o-hafnium oxide [Pca2₁], magnesium-nitrogen pair (Mg(Hf)–N(O)), charge +2, at a 3-fold site of O, C1 symmetry, atom: the defect's N, with 2 O, 1 Mg and 1 Hf as neighbours / DFT-r2SCAN / largest eigenvalue of the on-site force-constant matrix (all other atoms held fixed): 43.2 eV/Å² / on-site force constant along the intermediate principal axis (all other atoms fixed): 27.7 eV/Å² / self-force constant along the softest principal axis with the rest of the lattice frozen: 7.27 eV/Å²
molybdenite (molybdenum disulfide) [P6₃/mmc], oxygen-oxygen pair (O(S)–O(S)), 2H polytype, at the measured lattice, charge 0, D3h symmetry, atom: the other of the defect's two O, with 3 Mo and 1 O as neighbours / DFT-r2SCAN / largest eigenvalue of the on-site force-constant matrix (all other atoms held fixed): 19.4 eV/Å² / on-site force constant along the intermediate principal axis (all other atoms fixed): 12.0 eV/Å² / self-force constant along the softest principal axis with the rest of the lattice frozen: 12.0 eV/Å²
C [Fd-3m], O on C's site next to O on C's site, charge -1, Cs but nearly C2h symmetry, atom: the defect's O with the shorter distance to its nearest C, with 2 C as neighbours / DFT-r2SCAN / largest eigenvalue of the on-site force-constant matrix (all other atoms held fixed): 50.9 eV/Å² / on-site force constant along the intermediate principal axis (all other atoms fixed): 34.6 eV/Å² / self-force constant along the softest principal axis with the rest of the lattice frozen: 9.51 eV/Å²
4H-silicon carbide, chlorine-titanium pair (Cl(C)–Ti(Si)), 4H polytype, charge -1, Cs symmetry, atom: the defect's Cl, with 3 Si and 1 Ti as neighbours / DFT-r2SCAN (remark: the ground state's spin is unsure) / largest eigenvalue of the on-site force-constant matrix (all other atoms held fixed): 11.2 eV/Å² / on-site force constant along the intermediate principal axis (all other atoms fixed): 10.4 eV/Å² / self-force constant along the softest principal axis with the rest of the lattice frozen: 8.11 eV/Å²
zinc-blende boron nitride, carbon-carbon pair (C(B)–C(B)), charge 0, C2v symmetry, atom: the other of the defect's two C, with 3 N and 1 C as neighbours / DFT-r2SCAN / largest eigenvalue of the on-site force-constant matrix (all other atoms held fixed): 49.2 eV/Å² / on-site force constant along the intermediate principal axis (all other atoms fixed): 48.1 eV/Å² / self-force constant along the softest principal axis with the rest of the lattice frozen: 28.4 eV/Å²
hexagonal gallium nitride, boron-scandium pair (B(Ga)–Sc(Ga)), charge +1, Cs symmetry, atom: the defect's B, with 3 N as neighbours / DFT-r2SCAN / largest eigenvalue of the on-site force-constant matrix (all other atoms held fixed): 30.3 eV/Å² / on-site force constant along the intermediate principal axis (all other atoms fixed): 26.9 eV/Å² / self-force constant along the softest principal axis with the rest of the lattice frozen: 16.2 eV/Å²
cubic Y2O3 [Ia-3], Ca on Y's site next to Si on Y's site, charge 0, C1 symmetry, atom: the defect's Si, with 4 O as neighbours / DFT-r2SCAN / largest eigenvalue of the on-site force-constant matrix (all other atoms held fixed): 38.6 eV/Å² / on-site force constant along the intermediate principal axis (all other atoms fixed): 33.4 eV/Å² / self-force constant along the softest principal axis with the rest of the lattice frozen: 31.6 eV/Å²
zinc-blende indium phosphide [F-43m], phosphorus-phosphorus pair (P(In)–P(In)), charge -2, C1 symmetry, atom: the other of the defect's two P, with 3 P as neighbours / DFT-r2SCAN (remark: further local modes may be missing) / largest eigenvalue of the on-site force-constant matrix (all other atoms held fixed): 15.6 eV/Å² / on-site force constant along the intermediate principal axis (all other atoms fixed): 12.4 eV/Å² / self-force constant along the softest principal axis with the rest of the lattice frozen: 8.23 eV/Å²